Calculated properties

r²SCAN gives Mg on Hf's site next to S on O's site in monoclinic HfO2 in P21/c (in its lowest form at each charge) (remark: not checked against measurements) a lowest principal value of the elastic dipole (positive if it expands the crystal) (charge -2, Fermi level at the valence band top) of 0.9 eV, a middle principal value of the elastic dipole (positive if it expands the crystal) (charge -2, Fermi level at the valence band top) of 14.7 eV and a highest principal value of the elastic dipole (positive if it expands the crystal) (charge -2, Fermi level at the valence band top) of 19.9 eV. r²SCAN predicts that an O atom (bonded to 4 In; 3.63 Å from the defect) at an O vacancy (charge 0; the missing O was bonded to 4 In; nearest metals In at 1.9 Å, In at 2.0 Å, In at 2.4 Å, In at 2.5 Å and In at 3.6 Å) in a-In2O3 (remark: not checked against measurements; a learned potential made the glass; it may ionize in a larger cell; with the core hole its sign may differ) has an initial-state O 1s binding-energy shift (relative to its element's mean in the defect-free film) of 0.11 eV and an initial-state O 1s binding-energy shift (relative to the same atom without the defect) of 0.08 eV. rev-vdW-DF2 predicts that IrCl(CO)3* ⟶ Ir(CO)3* + Cl* on a 19.1 nm⁻² Ir-precovered, Si-terminated IrSi(011) surface (b < a < c) (1.57 nm² cell) (remark: this method missed its lab check on clean surfaces' barriers) has an energy of the transition state relative to the gas-phase reactant of -3.45 eV. DD-PBE0 on HSE06 geometries predicts that a complex of an aluminum vacancy and gallium replacing aluminum in θ-Al2O3 (charge -2, spin 1/2, on the Al site with 4 O at a mean 1.77 Å and the Al site with 4 O at a mean 1.77 Å, about C1 symmetry, nucleus: Al with 6 O at 1.85 to 2.02 Å, 1.9 Å from the atom with the most spin) has a quadrupole coupling eQVzz/h of ²⁷Al of 3.25 MHz and a net spin on the atom (in its Voronoi cell) of -0.005 electrons. r²SCAN predicts that a Ga atom (bonded to 5 O; 2.65 Å from the defect) at interstitial H (charge -1; as a hydroxyl; nearest metals Ga at 2.3 Å, Ga at 2.6 Å, In at 2.6 Å, Ga at 2.6 Å and In at 2.7 Å) in amorphous indium-gallium oxide (1:1 In:Ga) (remark: such values missed their lab check; a learned potential made the glass; metals trap two of the electrons, and in HSE06 such forms are almost never as stable as charge +1; includes a lasting rearrangement of the glass) has a quadrupole coupling C_Q of ⁷¹Ga of 12.6 MHz and a field-gradient asymmetry η of 0.45. rev-vdW-DF2 gives the H2* → 2H* step on Ir(211) precovered with methylcyclopentadienyl (MeCp) at 2.2 per nm² (1.82 nm² cell) (remark: this method missed its lab check on clean surfaces' barriers; the barrier may be too high, as the path starts above the reactants' lowest state; the saddle is mainly another motion than the bond's breaking; the clean surface's value is doubtful; the clean surface's cell may differ in width) an energy of the transition state less that on the clean surface, both relative to the gas of 0.35 eV. r²SCAN+rVV10 with HSE06 band edges + a hydrogenic model with r²SCAN's band mass gives zinc replacing aluminum in tetragonal ordered Ga0.5Al0.5Sb in P-4m2 (an ordered alloy, in the growth that favours it most, with chemical potentials relative to the elements of 0 eV for Zn and -0.37 eV for Al) (remark: not checked against measurements) a formation energy with Fermi level at valence band top (charge 0) of 0.52 eV. r²SCAN gives F-43m BAs with [Te_As] = 2.3×10²¹ cm⁻³ (6.25% of As sites) (periodic array of neutral dopants, at the undoped r2SCAN lattice, no spin-orbit coupling) (remark: not checked against measurements) a number of free electrons per dopant of 1. RPBE on rescaled r²SCAN geometries predicts that an added fluorine atom in amorphous Ru70Ta30 (mean over cells, most stable site half filled in equilibrium with ideal F2 gas) (remark: not checked against measurements; the glass itself settled at a site, which makes this unsure; a most stable site has a host atom moved to another place, and a lower one may have been missed; a learned potential made the glass) has a log10 of the gas pressure in bar (25 °C) of -36.1, a log10 of the gas pressure in bar (100 °C) of -27.2 and a log10 of the gas pressure in bar (400 °C) of -11.4. BEEF-vdW on rev-vdW-DF2 geometries predicts that an ordered monolayer of the thiol C11H22S (R-SH → RS* + ½ H2, R = undec-10-enyl) on bare Cu(100) (4.51 molecules per nm², 2 per cell) (remark: this kind of calculation missed its lab check; without the metal adatoms that real thiolates bind; such changes were mostly too negative) has a change in work function on coating of -1.39 eV. HSE06 ΔSCF on r²SCAN geometries predicts that the nearest metal to an H on metal at interstitial H (charge -1) in a-In–Ga–Zn–O with cation ratio In:Ga:Zn = 4:1:1 (remark: not checked against measurements; a learned potential made the glass; some sites include a lasting rearrangement of the glass; most sites probably have a lower form) has a scatter (1σ) of the core-level Zn 2p binding-energy shift (over 10 sites where that is Zn) of 0.21 eV. HSE06 on r²SCAN+rVV10 geometries predicts that antipolar Pbca ZrO2 co-doped with 3.12% Al on the cation sublattice and 1.56% H on the anion sublattice (stress-free, one quasi-random Zr31AlO63H cell) (remark: not checked against measurements) has a highest filled level relative to the polar Pca21 phase's (aligned at the anions) of -0.06 eV and a lowest empty level relative to the polar Pca21 phase's (aligned at the anions) of -0.05 eV. harmonic transition-state theory on r²SCAN+rVV10//rev-vdW-DF2 gives the reaction Al(CH3CH(CH2)CH3)(EtCp)* → Al(EtCp)* + CH3CH(CH2)CH3* on Al-terminated Ni2Al3(10-11) (remark: the same calculation in rev-vdW-DF2 missed its lab check on barriers; an adsorbate's ring lies on the surface, and has nearly left its metal) a log10 of the forward rate constant in s⁻¹ (200 °C) of 7.3, a log10 of the forward rate constant in s⁻¹ (300 °C) of 8.3 and a log10 of the forward rate constant in s⁻¹ (400 °C) of 8.9. rev-vdW-DF2 gives WS2, 6 layers, stacked AbA BcB AbA CaC BcB CaC (sites lettered from the bottom, anions in capitals) (remark: not checked against measurements) a mean electrostatic potential at layer 2's atoms minus layer 1's (from the bottom) of -51.4 mV, a mean electrostatic potential at layer 3's atoms minus layer 2's (from the bottom) of 60.3 mV, a mean electrostatic potential at layer 4's atoms minus layer 3's (from the bottom) of 61.1 mV, a mean electrostatic potential at layer 5's atoms minus layer 4's (from the bottom) of 60.6 mV and a mean electrostatic potential at layer 6's atoms minus layer 5's (from the bottom) of -68.4 mV. HSE06 on r²SCAN geometries predicts that an O atom (bonded to 1 In and 3 Zn at 2.01 to 2.13 Å) in amorphous indium-zinc oxide (1:5 In:Zn) (defect-free, quenched sample 4) (remark: such values missed their lab check; a learned potential made the glass) has a quadrupole coupling C_Q of ¹⁷O of -3.74 MHz. optB88-vdW//rev-vdW-DF2 predicts that BH3 adsorbed on Ru(10-15) precovered with 2.4 Me-amd per nm² (1.69 nm² cell, Me-amd: N,N'-dimethylacetamidinate) (remark: the same calculation in rev-vdW-DF2 missed its lab check on clean surfaces) has an adsorption energy (negative if bound) of -2.46 eV. ωB97M-V//ωB97X-D3(BJ) gives the gas-phase oxidative addition NbHCp2 + NH3 → NbH2(NH2)Cp2 (remark: this method missed its lab check on activation energies) an activation enthalpy at 298 K (from separated reactants, singlet path) of 57.4 kJ/mol. binary-encounter-Bethe (BEB) theory on G0W0 levels//ωB97X-D3(BJ) predicts that gaseous Si(OEt)2 (name: diethoxosilicon) (remark: this method missed its lab check) has a peak total electron-impact ionization cross section of 18.3 Å². rev-vdW-DF2 on r²SCAN+rVV10 geometries gives the reaction Se-Se + CH3OH → Se-OCH3 + H-Se of one molecule with one Se-Se bond in GeSe2 (amorphous) (at one 2.34 Å bond picked as typical, with the attacked Se bonded to 1 Se and 1 Ge, and the leaving Se to 1 Se and 1 Ge at an angle of 98° to the bond) (remark: barely checked against measurements; a learned potential made the glass; other bonds change too; probably about 0.2 eV too low, to judge by coupled cluster on molecules; counted from a lower form of the glass) a transition-state energy (relative to the free gas and the empty glass) of 1.60 eV. harmonic transition-state theory on r²SCAN+rVV10//rev-vdW-DF2 predicts that the elementary step CoCl2* → CoCl* + Cl* on the Cl-precovered (9.0 per nm²) Si-terminated CoSi2(111) surface (1.12 nm² cell) (remark: the same calculation in rev-vdW-DF2 missed its lab check on clean surfaces' barriers; the surface itself rearranges; the layer rearranges into a higher form than its reference, and a lower one may exist; the saddle has no imaginary mode on a rigid slab; may include a further rebuilding of the surface; the saddle is mainly another motion than the bond's breaking) has a log10 of the backward rate constant in s⁻¹ (300 °C, per site at unit coverages) of 7.3. r²SCAN predicts that Zn on Si's site near the interface of amorphous SiO2 on amorphous InGaZnO4 (1.0 Å into the amorphous SiO2 from interface 1, at a site bonded to 4 O, Fermi level at the VBM of amorphous InGaZnO4, against hcp Zn and Si) (remark: one site in one model; not checked against measurements) has a formation energy (charge -1) of 8.83 eV. HSE predicts that a complex of tin replacing zinc and silicon replacing zinc in wurtzite ZnO (in its lowest form at each charge) (remark: not checked against measurements) has a change in formation energy at a hydrostatic volume change of -1.5% (charge +2, Fermi level at the valence band top) of 144 meV, a change in formation energy at a hydrostatic volume change of +1.5% (charge +2, Fermi level at the valence band top) of -146 meV, a change in formation energy at -2% biaxial strain in the (001) plane (charge +2, Fermi level at the valence band top) of 116 meV, a change in formation energy at +2% biaxial strain in the (001) plane (charge +2, Fermi level at the valence band top) of -189 meV, a change in formation energy at -1% strain under uniaxial stress along [100] in the most favourable orientation (charge +2, Fermi level at the valence band top) of 27 meV and a change in formation energy at +1% strain under uniaxial stress along [100] in the most favourable orientation (charge +2, Fermi level at the valence band top) of -5 meV. GGA-PBEsol predicts that the band of the antisymmetric N-H stretch of weakly hydrogen-bonded NH2 bonded to Si (one mode per cell) at the reacting site after the step N-H* + HfCl4 → N-HfCl3* + HCl on amorphous Si3N4 at surface coverages of 4.3 nm⁻² for NH2 and 4.3 nm⁻² for NH (1.2 nm² cell) (remark: not checked against measurements; one small patch, and a learned potential made the glass; the product may have lower forms; rough, from few k-points) has an infrared intensity (per cell, summed over both in-plane directions) of 110 km/mol. DFT-LDA gives a parallel bilayer of Bi2Se3 in AbCaB CaBcA stacking (sites lettered from the bottom, anions in capitals) (remark: not checked against measurements) an interlayer spacing between the facing atomic planes of 2.397 Å, an interlayer shear mode of rigid layers of 18.2 cm-1 and an interlayer breathing mode of rigid layers of 23.7 cm-1. r²SCAN+rVV10 gives the reaction O-AlEt2* + H2O → O-AlEt(OH)* + C2H6 (co-reactant's ligand exchange; following O-H* + AlEt3 → O-AlEt2* + C2H6; the grafted Al is bonded to two O of the surface) on hydroxylated monoclinic ZrO2(-111), with 4.5 bridging OH per nm² (1.33 nm² cell) (remark: charges from the smooth valence density) a Bader charge of the reacting Al atom at the transition state of 2.43 e, a Bader charge of the reacting C atom at the transition state of -0.58 e, a Bader charge of the reacting O atom at the transition state of -1.35 e and a Bader charge of the reacting H atom at the transition state of 0.46 e. HSE06-D3(BJ)//r²SCAN+rVV10 predicts that the reaction O-H* + Ta(NMe2)5 → O-Ta(NMe2)4* + HNMe2 (first ligand exchange) on amorphous InGaZnO4 with 6.9 OH per nm² (1.16 nm² cell) (remark: not checked against measurements; one patch of a glass that a learned potential made; other bonds change too) has a reaction energy (from the separated reactants to the separated products) of -2.54 eV, a reaction energy (from the separated reactants to the adsorbed products, before desorption) of -3.05 eV and a desorption energy of the gaseous product of 0.50 eV. LAK on r²SCAN geometries gives an O atom (bonded to 2 Ga and 1 Zn; 3.99 Å from the defect) at an O vacancy with one H 3.5 Å away (charge -1; as H on metal; the missing O was bonded to 2 Ga and 1 Zn; the metals nearest to the vacant site are Ga at 1.3 Å, Ga at 1.8 Å, Zn at 2.1 Å, Ga at 3.2 Å and Ga at 3.5 Å) in amorphous Ga-Zn oxide (Ga:Zn = 2:1) (remark: such values missed their lab check; a learned potential made the glass; metals trap two of the electrons) a quadrupole coupling C_Q of ¹⁷O of 4.70 MHz. r²SCAN on HSE06 geometries predicts that a complex of nitrogen replacing oxygen and nitrogen replacing oxygen in rutile SnO2 in P42/mnm (charge 0, spin 1, about C2h symmetry, nucleus: O with 3 Sn at 2.06 to 2.08 Å, 2.92 Å from the atom with the most spin, mean of 4 alike) (remark: in a test radical the isotropic part was over 25% off the all-electron value) has an isotropic ¹⁷O hyperfine coupling a of -1.88 MHz and an axial ¹⁷O hyperfine coupling b (A∥ = a + 2b) of -2.21 MHz. HSE predicts that a Si dangling bond (backed by two O and one Si) near the interface of SiO2 on Si(110) (1.4 Å into the amorphous SiO2 from interface 1, total charge 0, reaction: Si-H + NH3 → Si-NH2 + H2) (remark: one path at one site in one model; an end point may not be fully relaxed; more than one step, with one saddle converged; the path dips below its start; not checked against measurements) has a forward barrier of 0.85 eV. PBEsol ΔSCF on r²SCAN geometries gives a complex of silicon replacing gallium and copper replacing gallium in zinc-blende GaAs in F-43m (charge -1, atom: Si with 4 As at 2.37 to 2.41 Å, part of the defect) (remark: such values missed their lab check; one k-point can split like atoms by about 0.3 eV; the frozen core may make Si's shifts 10 to 20% too large; less sure, as charge may have moved towards the hole) a core-level Si 2p binding-energy shift (relative to Si on Ga's site at charge +1) of -0.56 eV. HISS gives near-interface N_O in an a-HfO2/a-InGa3Zn2O8 stack (1.1 Å into the amorphous HfO2 from interface 1, at a site bonded to 3 Hf) (remark: one site in one model; includes a wider rearrangement of the stack; not converged with the cell's size; the same calculation in HSE06 missed its lab check) a transition level above valence band of amorphous InGa3Zn2O8 (+5/+4) of 2.50 eV and a transition level above valence band of amorphous InGa3Zn2O8 (+4/-1) of 3.09 eV. DD-PBE0 on HSE06 geometries gives substitutional rhodium in diamond (C) (charge 0, spin 1/2, about C3v symmetry, nucleus: Rh with 12 C at 1.83 to 2.57 Å, part of the defect, 1.83 Å from the atom with the most spin) (remark: transition-metal guests' couplings missed their lab check; the orbital term is left out, and may be large) an isotropic ¹⁰³Rh hyperfine coupling a of -9.26 MHz and an axial ¹⁰³Rh hyperfine coupling b (A∥ = a + 2b) of -35.6 MHz.